First-principles data

TaInSr2O6 (space group Fm-3m, No. 225) was studied in SevenNet-0+D3(BJ) (machine-learned potential), where its formation energy from the elements equals -2.8 eV per atom.
Within PBE+U, MnLi6O5 (space group I4mm, No. 107) is found to have a formation energy from the elements of -2.1 eV per atom.
ordered Zr0.75Hf0.25O2 (space group Pmm2, No. 25) was studied in SevenNet-0 (machine-learned potential), where its formation energy from the elements equals -3.4 eV per atom.
Cu3Co3Mg2C2 (space group P-4m2, No. 115) was studied in WC (remark: doubtful: it includes the strain energy of another functional's geometry), where its formation energy from the elements equals 0.1 eV per atom.
Within SCAN, VNbTaN3 (space group Amm2, No. 38) (remark: doubtful: it includes the strain energy of another functional's geometry) is found to have a formation energy from the elements of -1.3 eV per atom.
Within PBEsol, AgBeAs (space group P63/mmc) is found to have a formation energy from the elements of 0.2 eV per atom.
Sn3Si4Ge7 (space group R3m, No. 160) (R3m chemical order, 29% hetero-pairs) was studied in PBEsol, where its formation energy from the elements equals 0.1 eV per atom.
Experimentally, YAlO3 (perovskite, Pnma) has a formation enthalpy of -1813.4 kJ/mol, or -3.7589 eV/atom (298 K). Within PBE, hexagonal YAlO3 (space group P63/mmc) is found to have a formation energy from the elements of -3.3 eV per atom.
Within WC, Sn3Ni3Si (space group Cm, No. 8) (remark: doubtful: it includes the strain energy of another functional's geometry) is found to have a formation energy from the elements of -0.3 eV per atom.
Within PBEsol, MnZnSe2 (space group P-6m2) is found to have a formation energy from the elements of -0.3 eV per atom.
Within PBE+U, Co6Eu6P17 (space group I-43m, No. 217) is found to have a formation energy from the elements of -0.7 eV per atom.
Within PBEsol, InNi4Si (space group P-6m2, No. 187) is found to have a formation energy from the elements of -0.2 eV per atom.
AsTaO4 (space group Pmn21, No. 31) was studied in WC (remark: doubtful: it includes the strain energy of another functional's geometry), where its formation energy from the elements equals -2.0 eV per atom.
When TiS2 (P-3m1) is measured, the formation enthalpy is -407.1 kJ/mol (298 K). Within PET-OMAD-S (machine-learned potential), TiS2 (space group P63mc, No. 186) (remark: doubtful: it includes the strain energy of another functional's geometry) is found to have a formation energy from the elements of -1.4 eV per atom.
In experiments on WO3 (P21/c), the formation enthalpy is -201.45 kcal/mol (298 K, yellow form). hexagonal WO3 (space group P6/mmm, No. 191) was studied in LDA, where its formation energy from the elements equals -2.5 eV per atom.
NiAgO4 (space group Amm2, No. 38) was studied in PBEsol, where its formation energy from the elements equals 0.0 eV per atom.